Computed values

Within LDA, the (110) facet of Ti₂ZrHfN₄ (P4mm, No. 99) (t_film = 11.0 Å) (remark: doubtful: it includes the strain energy of another functional's geometry) is found to have a surface energy per unit area of 1.67 J/m². Within HISS+SOC, the (110) facet of NiMoTiHf (P4mm, No. 99) (t_film = 4.5 Å) is found to have a work function Φ of 4.14 eV. A copper-on-platinum substitution (CuPt) (next to 4 Pd and 8 Pt) in PdPt₆Mo (P4/mmm, No. 123) (1-in-24 replacement) was studied in vdW-DF3-opt1, where its ΔE_sub equals 0.20 eV. The (100) facet of Pt₂TiScCa (I-4m2, No. 119) (t_film = 8.7 Å) was studied in HSE06, where its work function Φ equals 3.35 eV.